OH-terminated amorphous SiO2 (4.1 OH nm⁻²), reaction O-H* + Mo(PhEt)2 → O-Mo(PhEt)(PhEt·H)* (Mo(PhEt)2 = bis(ethylbenzene)molybdenum) at a full inhibitor layer of bis(dimethylamino)dimethylsilane (bound by SiMe2(NMe2)2 + H* → SiC4H12N* + C2H7N; 2.1 per nm²), 1.45 nm² supercell, gas pressure 10 Pa by transition-state theory on rev-vdW-DF2//r2SCAN+rVV10 (remark: not checked against measurements; one patch of a glass that a learned potential made; the slab has a lower form; with estimated vibrations) -> base-10 logarithm of the unimolecular rate constant from the adsorbed state in s⁻¹ at 250 °C -10.2